First-principles data

PBEsol gives ZnSbAs in P213 (at 1 GPa) an atomic volume of 21.1 Å^3/atom.

HSE06+D3(BJ) gives BiSbSc₂Se₆ in Cm, #8 an electron band mass of 0.42 m_0.